Simulation summary

r²SCAN+rVV10 run on orthorhombic BrClCsH (Ima2, no. 46) finished: maximum phonon frequency = 1502 cm^-1, frequency of the uppermost LO branch as q → 0 = 1502 cm^-1, average phonon frequency = 290 cm^-1, first-moment Debye temperature = 556 K, largest phonon band gap = 559 cm^-1, zero-point energy = 53.9 meV per atom
r²SCAN run on rhombohedral BaF6Sn (R-3, no. 148) finished: maximum phonon frequency = 602 cm^-1, frequency of the uppermost LO branch as q → 0 = 602 cm^-1, average phonon frequency = 257 cm^-1, first-moment Debye temperature = 493 K, largest phonon band gap = 141 cm^-1, zero-point energy = 47.8 meV per atom
r²SCAN+U run on tetragonal O2V (P4/ncc, no. 130) finished: maximum phonon frequency = 931 cm^-1, average phonon frequency = 408 cm^-1, first-moment Debye temperature = 782 K, largest phonon band gap = 73 cm^-1, zero-point energy = 75.8 meV per atom, specific heat cv at 298 K = 0.652 J/(g K); vs measured: O2V (P21/c): Debye temperature = 750 K
r²SCAN run on trigonal BaIrO6Ti (P312, no. 149) finished: maximum phonon frequency = 714 cm^-1, average phonon frequency = 345 cm^-1, first-moment Debye temperature = 661 K, largest phonon band gap = 61 cm^-1, zero-point energy = 64.1 meV per atom, specific heat cv at 298 K = 0.365 J/(g K)
r²SCAN run on Zn3BeS4 (I-42m) finished: maximum phonon frequency = 551 cm^-1, frequency of the uppermost LO branch as q → 0 = 551 cm^-1, average phonon frequency = 258 cm^-1, first-moment Debye temperature = 495 K, largest phonon band gap = 138 cm^-1, zero-point energy = 48.0 meV per atom
r²SCAN run on orthorhombic PdY (Cmcm, no. 63) finished: maximum phonon frequency = 176 cm^-1, average phonon frequency = 113 cm^-1, first-moment Debye temperature = 216 K, largest phonon band gap = 0 cm^-1, zero-point energy = 21.0 meV per atom, specific heat cv at 298 K = 0.249 J/(g K)
r²SCAN+rVV10 run on triclinic AgC2N2H4S (P-1, no. 2) finished: maximum phonon frequency = 3481 cm^-1, frequency of the uppermost LO branch as q → 0 = 3481 cm^-1, average phonon frequency = 1000 cm^-1, first-moment Debye temperature = 1919 K, largest phonon band gap = 836 cm^-1, zero-point energy = 186.0 meV per atom
r²SCAN+U run on orthorhombic GdGe2MnO7 (Cmme, no. 67) finished: maximum phonon frequency = 857 cm^-1, frequency of the uppermost LO branch as q → 0 = 841 cm^-1, average phonon frequency = 392 cm^-1, first-moment Debye temperature = 752 K, largest phonon band gap = 82 cm^-1, zero-point energy = 72.9 meV per atom
r²SCAN run on orthorhombic Rh3Si2Y (Imma, no. 74) finished: maximum phonon frequency = 478 cm^-1, average phonon frequency = 218 cm^-1, first-moment Debye temperature = 418 K, largest phonon band gap = 13 cm^-1, zero-point energy = 40.5 meV per atom, specific heat cv at 298 K = 0.296 J/(g K)
r²SCAN+U run on tetragonal Mn5O13Sr5 (P4/m, no. 83) finished: maximum phonon frequency = 741 cm^-1, frequency of the uppermost LO branch as q → 0 = 721 cm^-1, average phonon frequency = 315 cm^-1, first-moment Debye temperature = 604 K, largest phonon band gap = 19 cm^-1, zero-point energy = 58.5 meV per atom
r²SCAN+U run on rhombohedral Ca3MnNiO6 (R-3c, no. 167) finished: maximum phonon frequency = 675 cm^-1, average phonon frequency = 334 cm^-1, first-moment Debye temperature = 641 K, largest phonon band gap = 22 cm^-1, zero-point energy = 62.2 meV per atom, specific heat cv at 298 K = 0.660 J/(g K)
r²SCAN+U run on monoclinic CNa3NiO7P (P2_1/m, no. 11) finished: maximum phonon frequency = 1606 cm^-1, frequency of the uppermost LO branch as q → 0 = 1603 cm^-1, average phonon frequency = 458 cm^-1, first-moment Debye temperature = 878 K, largest phonon band gap = 255 cm^-1, zero-point energy = 85.1 meV per atom
r²SCAN run on orthorhombic CuInSe3Zr (Cmcm, no. 63) finished: maximum phonon frequency = 244 cm^-1, frequency of the uppermost LO branch as q → 0 = 244 cm^-1, average phonon frequency = 121 cm^-1, first-moment Debye temperature = 233 K, largest phonon band gap = 0 cm^-1, zero-point energy = 22.6 meV per atom
r²SCAN run on cubic Co2NTa4 (Fd-3m, no. 227) finished: maximum phonon frequency = 599 cm^-1, average phonon frequency = 217 cm^-1, first-moment Debye temperature = 417 K, largest phonon band gap = 292 cm^-1, zero-point energy = 40.4 meV per atom, specific heat cv at 298 K = 0.182 J/(g K)
r²SCAN+U run on Sr3ZnNiO6 (R-3c) finished: maximum phonon frequency = 617 cm^-1, frequency of the uppermost LO branch as q → 0 = 617 cm^-1, average phonon frequency = 305 cm^-1, first-moment Debye temperature = 586 K, largest phonon band gap = 14 cm^-1, zero-point energy = 56.8 meV per atom
r²SCAN run on trigonal FeLaN2 (P3_121, no. 152) finished: maximum phonon frequency = 707 cm^-1, frequency of the uppermost LO branch as q → 0 = 706 cm^-1, average phonon frequency = 314 cm^-1, first-moment Debye temperature = 603 K, largest phonon band gap = 187 cm^-1, zero-point energy = 58.5 meV per atom
r²SCAN+rVV10 run on tetragonal Ag2SnTe4Zn (I-4, no. 82) finished: maximum phonon frequency = 190 cm^-1, frequency of the uppermost LO branch as q → 0 = 190 cm^-1, average phonon frequency = 107 cm^-1, first-moment Debye temperature = 206 K, largest phonon band gap = 25 cm^-1, zero-point energy = 20.0 meV per atom
r²SCAN+U run on triclinic Ni9O10Zn (P-1, no. 2) finished: maximum phonon frequency = 570 cm^-1, frequency of the uppermost LO branch as q → 0 = 569 cm^-1, average phonon frequency = 319 cm^-1, first-moment Debye temperature = 613 K, largest phonon band gap = 0 cm^-1, zero-point energy = 59.4 meV per atom
r²SCAN run on CaBe(PO4)F (P21/c) finished: maximum phonon frequency = 1191 cm^-1, frequency of the uppermost LO branch as q → 0 = 1190 cm^-1, average phonon frequency = 503 cm^-1, first-moment Debye temperature = 965 K, largest phonon band gap = 96 cm^-1, zero-point energy = 93.6 meV per atom
r²SCAN+U run on CoCrF6 (P-1) finished: maximum phonon frequency = 628 cm^-1, frequency of the uppermost LO branch as q → 0 = 625 cm^-1, average phonon frequency = 313 cm^-1, first-moment Debye temperature = 601 K, largest phonon band gap = 0 cm^-1, zero-point energy = 58.3 meV per atom
r²SCAN run on Pr(SO4)(OH) (P21/c) finished: maximum phonon frequency = 3686 cm^-1, average phonon frequency = 617 cm^-1, first-moment Debye temperature = 1184 K, largest phonon band gap = 2426 cm^-1, zero-point energy = 114.8 meV per atom, specific heat cv at 298 K = 0.494 J/(g K)
r²SCAN run on tetragonal ordered Mg0.75Zn0.25O (P4/mmm, no. 123) finished: maximum phonon frequency = 694 cm^-1, frequency of the uppermost LO branch as q → 0 = 694 cm^-1, average phonon frequency = 367 cm^-1, first-moment Debye temperature = 704 K, largest phonon band gap = 0 cm^-1, zero-point energy = 68.2 meV per atom
r²SCAN run on hexagonal As2CoZr6 (P-62m, no. 189) finished: maximum phonon frequency = 245 cm^-1, average phonon frequency = 161 cm^-1, first-moment Debye temperature = 309 K, largest phonon band gap = 0 cm^-1, zero-point energy = 30.0 meV per atom, specific heat cv at 298 K = 0.281 J/(g K)
r²SCAN run on monoclinic GeN4Sr4 (P2_1/c, no. 14) finished: maximum phonon frequency = 640 cm^-1, frequency of the uppermost LO branch as q → 0 = 640 cm^-1, average phonon frequency = 265 cm^-1, first-moment Debye temperature = 508 K, largest phonon band gap = 27 cm^-1, zero-point energy = 49.2 meV per atom
r²SCAN+U run on La2Ni2O5 (P42/m) finished: maximum phonon frequency = 606 cm^-1, frequency of the uppermost LO branch as q → 0 = 606 cm^-1, average phonon frequency = 326 cm^-1, first-moment Debye temperature = 625 K, largest phonon band gap = 0 cm^-1, zero-point energy = 60.6 meV per atom
r²SCAN+U+rVV10 run on monoclinic Al2Cl8Ti (C2/c, no. 15) finished: maximum phonon frequency = 572 cm^-1, frequency of the uppermost LO branch as q → 0 = 572 cm^-1, average phonon frequency = 212 cm^-1, first-moment Debye temperature = 408 K, largest phonon band gap = 97 cm^-1, zero-point energy = 39.5 meV per atom
r²SCAN run on Ba2AlRuO6 (R-3m) finished: maximum phonon frequency = 754 cm^-1, average phonon frequency = 335 cm^-1, first-moment Debye temperature = 642 K, largest phonon band gap = 53 cm^-1, zero-point energy = 62.3 meV per atom, specific heat cv at 298 K = 0.393 J/(g K)
r²SCAN run on LaZrO2N (Pnma) finished: maximum phonon frequency = 765 cm^-1, average phonon frequency = 304 cm^-1, first-moment Debye temperature = 583 K, largest phonon band gap = 99 cm^-1, zero-point energy = 56.5 meV per atom, specific heat cv at 298 K = 0.368 J/(g K)
r²SCAN run on tetragonal BeCa2Ge2O7 (P-42_1m, no. 113) finished: maximum phonon frequency = 887 cm^-1, frequency of the uppermost LO branch as q → 0 = 887 cm^-1, average phonon frequency = 411 cm^-1, first-moment Debye temperature = 788 K, largest phonon band gap = 79 cm^-1, zero-point energy = 76.4 meV per atom
r²SCAN+rVV10 run on orthorhombic SnTe2 (Pbca, no. 61) (remark: has imaginary modes; may be too low, without LO-TO splitting) finished: maximum phonon frequency = 166 cm^-1
r²SCAN+U run on Fe3B7O14 (Cc) finished: maximum phonon frequency = 1426 cm^-1, frequency of the uppermost LO branch as q → 0 = 1426 cm^-1, average phonon frequency = 629 cm^-1, first-moment Debye temperature = 1207 K, largest phonon band gap = 131 cm^-1, zero-point energy = 117.0 meV per atom
r²SCAN+U run on triclinic O7V3Zn (P-1, no. 2) finished: maximum phonon frequency = 747 cm^-1, frequency of the uppermost LO branch as q → 0 = 742 cm^-1, average phonon frequency = 382 cm^-1, first-moment Debye temperature = 734 K, largest phonon band gap = 0 cm^-1, zero-point energy = 71.1 meV per atom